DFT results

[r2SCAN meta-GGA] Mg3Cd4S4Se3 [P1], P substituting for S (next to 1 Cd and 3 Mg), 1 in 8: net spin moment of the cell = 0.999 μB, largest spin moment on one atom = 0.308 μB
[DFT (PBEsol)] Ag3 Sn1, (0001) film, roughly 7 Å in thickness, outermost Sn sites occupied by Bi: mean distance to the nearest neighbour = 2.900 Å, height between the outermost atoms = 5.489 Å, distance from a replaced site to the nearest atom of the rest of the film = 2.999 Å
[optB86b-vdW] Pd3 Se2 [Cmcm, no. 63], Br atom occupying a Se lattice site (8-fold site), substituted fraction x = 1/12 (remark: doubtful: it includes the strain energy of another functional's geometry): substitution energy = 0.24 eV
[AM05] Au1 Ca2 Cl1 O2 [R-3m, no. 166]: volume = 18.8 Å³/atom
[PBEsol+SOC] Ba2 Cd1 [I4/mmm, no. 139], (110) slab, 8.9 Å thick film: surface energy = 0.42 J/m2
[DFT-LDA] Ge1 S1 Y1 [I4/mmm, no. 139], (100) slab, 5.6 Å thick film: work function = 4.39 eV
[HSE12s] Ca2 Mg1 N1 Zn1 [P4/mmm, no. 123]: transverse speed of sound in a polycrystal = 3.542 km/s, elastic Debye temperature = 425.1 K
[DFT (PBEsol)] SrLaAgSe3 [C2/m]: lattice constant a = 18.60 Å, lattice constant b = 4.206 Å, lattice constant c = 8.524 Å
[MACE-MPA-0+D3(BJ) (machine-learned potential)] In1 Sb5 Se4 Te5 [Cm, no. 8], sheet, layer count 1: formation energy = -0.15 eV/atom
[HSE06 hybrid DFT] ordered In0.2Al0.8As0.6Sb0.4 [Imm2, no. 44], (010) slab, 4.2 Å thick film: surface energy = 0.53 J/m2
[DFT (PBEsol)] chalcopyrite zinc germanium dinitride, neutral O interstitial, 32-atom simulation cell, with respect to the elemental phases: formation energy = 1.76 eV
[HSE06 hybrid DFT] Si3 Y1 [I4/mmm, no. 139], Sc atom occupying an Y lattice site (17-fold site), substituted fraction x = 1/8: substitution energy = 0.56 eV
[DFT (PBEsol)] Cu1 Pt2 S4 [P2/m, no. 10], Zn atom occupying a Cu lattice site, substituted fraction x = 1/4: substitution energy = -0.19 eV
[PET-OMat-S (machine-learned potential)] Sc5 Si3 [P6_3/mcm, no. 193], Cu atom occupying a Si lattice site, substituted fraction x = 1/12: substitution energy = 1.88 eV
[HSE06 hybrid DFT] ordered Cd0.25Zn0.5Hg0.25Se0.75Te0.25 [Cm, no. 8]: volume = 27.5 Å³/atom
[r2SCAN meta-GGA] Ca1 Mg5 Sn6, (010) film, t_film ≈ 14 Å, surface ∥ parent {110}_tet, Ag replacing the outermost Mg (remark: doubtful): work function = 4.30 eV